r2SCAN predicts that La3Ag3Si2Ge in P-62m has an E_f of -0.6 eV per atom.

PBEsol+DMFT predicts that BaNiGe3 in I4mm, No. 107 has a largest local d moment surviving at long times in the paramagnet of 0.044 μ_B, a max. instantaneous d moment of 0.979 μ_B and a quasi-particle mass in units of the bare band mass of 1.101.

MACE-MPA-0 (machine-learned potential) predicts that Mn4PdNi in Amm2, No. 38 has an E_f of 0.0 eV per atom.

PBEsol gives Mg3GaN3 in P6_3/mmc, No. 194 a c33 of 230.9 GPa, a c44 of 15.46 GPa, a Hill-averaged Poisson ratio of 0.362, an aggregate compressional wave velocity V_P of 6.557 km s⁻¹, a polycrystalline transverse sound velocity of 3.046 km s⁻¹ and a Debye temperature from elastic constants of 425.7 K.

r2SCAN gives Cs2MgBr2Cl2 in I4/mmm, No. 139 an E_f of -2.2 eV per atom.

r2SCAN gives VPd2Au in Cmcm, No. 63 (remark: not the ground state) a magnetization M of 0.5 μ_B/atom.

r2SCAN gives delafossite YCuO2 in R-3m a volume of 15 Å³/atom.

r2SCAN-L gives Ta2Re4W in C2/m, No. 12 an electronic density of states near the Fermi level (within about 0.2 eV) of 0.686 states/eV per atom.

r2SCAN gives ordered Si2.5Ge0.5C2 in Imm2, No. 44 (+1% uniaxial strain along [100]) a volume of 12 Å³/atom.

PBEsol predicts that Co3GeO4 in I-42m, No. 121 has a volume of 11 Å³/atom.

r2SCAN gives VFe4AlSi2 in R3m, No. 160 (-0.8% uniaxial strain along [0001]) an electronic density of states near the Fermi level (within about 0.4 eV) of 0.397 states/eV per atom, an E_strained − E_unstrained of 0.850 meV atom⁻¹ and a uniaxial normal stress (compression negative) of -3.168 GPa.

LAK predicts that SrPbSn2O6 in I-42m (+3% biaxial strain in the (100) plane) has a hole effective mass (harmonic mean over directions) of 1.366 m_e, an optical transition energy (median) of 7.375 eV, an E_strained − E_unstrained of 21.79 meV atom⁻¹ and an average in-plane normal stress (+ tensile, − compressive) of 8.096 GPa.

PBEsol+SOC gives Mn2HfZr2S8 in C2/m an electronic density of states near the Fermi level (within about 0.4 eV) of 0.235 states/eV per atom, a highest spin moment of any atom of 4.040 μ_B and a maximum absolute local orbital moment of 0.006 μ_B.

SevenNet-l3i5 (machine-learned potential) predicts that K2TiBr4I2 in C2/m has a volume of 37 Å³/atom.

EAM (force field) gives PdCoAu6 in I4/mmm a volume of 16 Å³/atom.

r2SCAN predicts that Hg4Ag5 in I4/mmm, No. 139 has a calculated bandgap of 0.0 eV.